Calculated properties

Compound; Space group; Theory; Result
Cs2PbO3; Cmcm; r2SCAN; "shortest Pb–O distance 2.04 Å; shortest Cs–O distance 2.98 Å"
Cs6Au5H; C2/m; r2SCAN; "shortest Cs–H distance 3.37 Å; shortest Cs–Au distance 3.57 Å"
TiTaMnCo; P4mm; r2SCAN; "shortest Ti–Mn distance 2.59 Å; shortest Ta–Mn distance 2.60 Å; shortest Ti–Co distance 2.61 Å"
Nd2CuGe2O8; Cm; r²SCAN+U; "shortest Ge–O distance 1.75 Å; shortest Cu–O distance 1.88 Å; shortest Nd–O distance 2.33 Å"
Y3ScSi2C; Immm; r2SCAN; "shortest Sc–C distance 2.21 Å; shortest Y–C distance 2.31 Å; shortest Y–Si distance 2.98 Å"
Sr2Au3GaSn4; P-4m2; r2SCAN; "shortest Au–Sn distance 2.67 Å; shortest Ga–Sn distance 2.78 Å; shortest Sr–Sn distance 3.54 Å"
RbDyMo2O8; P-3m1; r2SCAN; "shortest Mo–O distance 1.72 Å; shortest Dy–O distance 2.24 Å; shortest Rb–O distance 3.03 Å"
Y6CTe3S2; C2/m; r2SCAN; "shortest Y–C distance 2.54 Å; shortest Y–S distance 2.78 Å; shortest Y–Te distance 3.07 Å"
Y4RhSb; C2/c; r2SCAN; "shortest Y–Rh distance 2.84 Å; shortest Y–Sb distance 3.19 Å"
Y2Pt; Pnma; r2SCAN; shortest Y–Pt distance 2.81 Å
TiAsO4; Cm; r²SCAN+U; "shortest As–O distance 1.66 Å; shortest Ti–O distance 1.78 Å"
PtCuAg2; R3m; r2SCAN; "shortest Pt–Cu distance 2.62 Å; shortest Cu–Ag distance 2.70 Å; shortest Ag–Ag bond length 2.79 Å"